Computed values

[r2SCAN] Ti3Ta5C4 in P2_1, monoclinic: work of adhesion on sapphire(0001) (r2SCAN) = 2.59 J/m², r2SCAN ratio of work of adhesion on sapphire(0001) to work of cohesion = 0.38